Compound & Space group & System & Method & Mean NN distance [Å] & Film thickness measured between the outermost atomic centers [Å] & Minimum atomic pair distance r$_{min}$ [Å] \\
\hline
ζ-V$_4$C$_3$ & - & (10$\bar{1}$1) slab, slab thickness = 12.5 Å & DFT-r2SCAN & 1.978 & 12.03 & 1.875 \\
D023 zirconium trialuminide & I4/mmm, #139 & (100) slab, slab thickness = 6.0 Å & DFT-r2SCAN & 2.825 & 4.237 & 2.783 \\